Calculated properties

Calculations on MgMoRh$_2$ (P4/mmm) with LAK (remark: doubtful) yield a mean Fermi velocity ⟨v$_F$⟩ of 5.173 10⁵ m/s.
Calculations on PdAgAl2 (P4/mmm) with r2SCAN yield an a of 3.056 angstrom, a c of 6.473 angstrom, a ρ of 7.367 g/cm^3 and an average nearest-neighbor distance of 2.666 angstrom.
With LDA, we obtain for MnAu$_3$S$_4$ (I-42m) (remark: doubtful: it includes the strain energy of another functional's geometry) a formation energy per atom of -0.10 eV atom⁻¹.
Calculations on Na$_2$LiRhH$_6$ (P-3m1) ((0001) in-plane biaxial strain of +1.6%) with HSE06 (remark: without LO-TO splitting) yield an ω$_{max}$(Γ) of 1928 cm-1.